Simulation summary

We ran r²SCAN on HSE06 geometries on the chromium interstitial neighboring substitutional aluminum (Crᵢ–Al_Si) in Si-I (charge +1, spin 2, about Cs symmetry, nucleus: Si with 3 Si at 2.35 to 2.37 Å, 1 Al at 2.55 Å and 1 Cr at 2.65 Å, 2.65 Å from the atom with the most spin, mean of 2 alike) and found that its spin density integrated over the atom's Voronoi cell is 0.007 electrons.

When a zinc-for-silicon substitution (Zn_Si) in quartz (SiO₂) (space group P3₂21) (charge -1, spin 1/2, about C2 symmetry, nucleus: Si with 4 O at 1.60 to 1.61 Å, 4.1 Å from the atom with the most spin, mean of 2 alike) is calculated with HSE06, the spin density integrated over the atom's Voronoi cell is 0.001 electrons.

We ran r²SCAN on HSE06 geometries on As on Si's site next to interstitial H in 4H-SiC (space group P63mc) (4H polytype, charge +1, spin 1/2, on the quasi-cubic site of Si, about Cs symmetry, nucleus: Si with 4 C at 1.87 to 1.89 Å, 3.04 Å from the atom with the most spin, mean of 2 alike) (remark: this charge is never the stable one) and found that its spin density integrated over the atom's Voronoi cell is 0.018 electrons.

We ran DD-PBE0 on HSE06 geometries on an oxygen-for-nitrogen substitution (O_N) in beta-Si₃N₄ (charge -2, spin 1/2, on the N site with 3 Si at a mean 1.74 Å, about C1 symmetry, nucleus: Si with 1 O at 1.65 Å and 3 N at 1.75 to 1.82 Å, with the most spin) (remark: this charge is never the stable one) and found that its spin density integrated over the atom's Voronoi cell is 0.264 electrons.

When a silicon-site vacancy neighboring a carbon-for-silicon substitution (V_Si–C_Si) in zinc blende SiGe (an ordered alloy, charge -1, spin 1/2, about Cs symmetry, nucleus: Si with 4 Ge at 2.40 to 2.45 Å, 4.33 Å from the atom with the most spin, mean of 2 alike) is calculated with r²SCAN on HSE06 geometries (remark: the ground state is unsure; may be spin-contaminated), the spin density integrated over the atom's Voronoi cell is 0.036 electrons.

We ran r²SCAN on HSE06 geometries on the hydrogen interstitial neighboring a magnesium-for-hafnium substitution (Hᵢ–Mg_Hf) in monoclinic HfO₂ (space group P2₁/c) (charge 0, spin 1/2, about C1 symmetry, nucleus: Hf with 7 O at 2.06 to 2.17 Å, 2.06 Å from the atom with the most spin) (remark: this charge is never the stable one) and found that its spin density integrated over the atom's Voronoi cell is -0.016 electrons.